When ZnCrF₆ [No. 148] is calculated with HSE, the volume per atom is 12.9 Å³ per atom.

When HfCu₄Pt [No. 216] is calculated with HSE, the volume per atom is 13.5 Å³ per atom.